Calculated properties

r2SCAN, harmonic run on trigonal Hf3Nd3PbSbO14 in P3_121, #152, element: Pb finished: square root of the one-axis MSD of lead atoms at 298 K calculated with the r²SCAN functional = 0.112 Å